First-principles data

MACE-MPA-0 (machine-learned potential) gives the (10-11) surface of Fe3Ge2 [R-3m] (12.5 Å film) a surface energy γ of 1.33 J/m^2. PBEsol predicts that the (010) face of C5 Ta2 Ti3 [Immm] (thickness t = 4.4 Å) has a surface energy γ of 2.10 J/m^2. PBEsol gives the (100) face of Ca1 Cu2 Zn2 [I4/mmm] (thickness t = 4.1 Å) a surface energy γ of 1.01 J/m^2. HSE06 gives the (010) face of Al1 In1 Si2 Sr3 [Imm2] (thickness t = 4.8 Å) (remark: doubtful: it includes the strain energy of another functional's geometry) a surface energy γ of 0.73 J/m^2. LDA gives the (110) face of Al1 Ni1 S2 [I4̄2d] (thickness t = 3.7 Å) (remark: doubtful: it includes the strain energy of another functional's geometry) a surface energy γ of 0.77 J/m^2. MACE-MPA-0 (machine-learned potential) predicts that the (001) face of Pt4 Rh4 W1 [I4/mmm] (thickness t = 5.8 Å) has a surface energy γ of 2.31 J/m^2. MS-PBEl predicts that the (001) face of F6 Li2 Sn1 [P4₂/mnm] (thickness t = 13.8 Å) (remark: doubtful: it includes the strain energy of another functional's geometry) has a surface energy γ of 0.18 J/m^2. PBEsol gives the (110) surface of Cu8Sn [I4/mmm] (11.0 Å film) a surface energy γ of 1.90 J/m^2. PBEsol predicts that the (112̄0) face of Mg1 Rh4 Zr3 [R3̄m] (thickness t = 4.6 Å) has a surface energy γ of 1.63 J/m^2. PBEsol gives the (101) surface of CaZn [Pm-3m] (10.2 Å film) a surface energy γ of 0.73 J/m^2. PBEsol gives the (100) face of Fr1 Ga1 S1 Se1 [P1̄] (thickness t = 16.6 Å) a surface energy γ of 0.37 J/m^2. PBEsol predicts that the (001) face of Rh1 Ti3 [Cmcm] (thickness t = 17.5 Å) has a surface energy γ of 2.22 J/m^2. PET-OMat-S (machine-learned potential) predicts that the (110) face of Co2 Ni2 Pt1 [I4/mmm] (thickness t = 7.3 Å) has a surface energy γ of 2.23 J/m^2. WC predicts that the (112̄0) face of Ag2 La1 Mg1 [P6₃/mmc] (thickness t = 9.6 Å) (remark: doubtful: it includes the strain energy of another functional's geometry) has a surface energy γ of 1.09 J/m^2. HSE03 gives the (001) surface of ScAu4 [I4/m] (8.1 Å film) (remark: doubtful: it includes the strain energy of another functional's geometry) a surface energy γ of 1.41 J/m^2. r²SCAN gives the (112̄0) face of Al2 In2 N3 P1 [P3m1] (thickness t = 5.1 Å) a surface energy γ of 0.79 J/m^2. PET-OMat-S (machine-learned potential) gives the (110) face of Al3 Pt2 Ru2 Ti1 [P4mm] (thickness t = 8.7 Å) a surface energy γ of 1.62 J/m^2. PET-OMat-S (machine-learned potential) predicts that the (112̄0) face of Au1 La1 Si1 [P6̄m2] (thickness t = 10.8 Å) has a surface energy γ of 1.13 J/m^2. r²SCAN gives the (101) surface of MgSc3Fe2 [P4/mmm] (11.9 Å film) (remark: doubtful: a missing or small moment may come from starting with too little spin, or none) a surface energy γ of 1.13 J/m^2. vdW-DF2 gives the (101̄1) face of Sb6 Ti6 Zr1 [P6/mmm] (thickness t = 8.6 Å) (remark: doubtful: it includes the strain energy of another functional's geometry) a surface energy γ of 0.71 J/m^2. r²SCAN+SOC predicts that the (010) surface of BaYCuSe3 [P21/m] (6.1 Å film) (remark: doubtful: it includes the strain energy of another functional's geometry) has a surface energy γ of 0.78 J/m^2. HSE06 predicts that the (112̄0) face of La2 O6 U1 [P3̄m1] (thickness t = 3.9 Å) has a surface energy γ of 0.60 J/m^2. PBEsol predicts that the (010) face of Nb3 Ru1 Ta2 [Cmmm] (thickness t = 6.8 Å) has a surface energy γ of 2.64 J/m^2. vdW-DF3-opt1 gives the (100) face of Pt1 Ru1 Sc1 Sn1 [I4̄m2] (thickness t = 8.6 Å) (remark: doubtful: it includes the strain energy of another functional's geometry) a surface energy γ of 1.79 J/m^2. HISS predicts that the (10-10) surface of Y3ZnGa3Ge2 [P-62m] (12.2 Å film) (remark: doubtful: it includes the strain energy of another functional's geometry) has a surface energy γ of 1.02 J/m^2. PBEsol predicts that the (001) face of Ge2 Mg1 O6 Sn1 [C2/c] (thickness t = 10.7 Å) has a surface energy γ of 0.69 J/m^2. MACE-MPA-0 (machine-learned potential) predicts that the (101) face of Ag1 Co1 Ti4 [P4/mmm] (thickness t = 11.3 Å) has a surface energy γ of 1.93 J/m^2. PET-OMat-S (machine-learned potential) gives the (110) face of Pt4 Rh1 V5 [P4/mmm] (thickness t = 3.8 Å) a surface energy γ of 2.48 J/m^2. r²SCAN+SOC predicts that the (110) face of Au2 Y3 Zn1 [P4/mmm] (thickness t = 5.0 Å) has a surface energy γ of 1.11 J/m^2. HSE06 predicts that the (001) face of Ge2 Pt5 [C2/c] (thickness t = 11.1 Å) (remark: doubtful: it includes the strain energy of another functional's geometry) has a surface energy γ of 1.66 J/m^2. PET-OMAD-S (machine-learned potential) predicts that the (010) face of C4 Hf1 Mo1 Ta2 [C2/m] (thickness t = 4.7 Å) has a surface energy γ of 3.39 J/m^2. PBEsol gives the (010) face of O6 Sr1 W2 [C2/m] (thickness t = 4.4 Å) a surface energy γ of 1.08 J/m^2.